At the DFT-HSE06 level, MgZn4S4Te [I-4m2] (on the lattice of MgCd4S4Te) shows a theoretical band gap of 1.59 eV.
According to DFT-r2SCAN, CaNi5AlGa [Cmcm] has a theoretical band gap of 0.00 eV.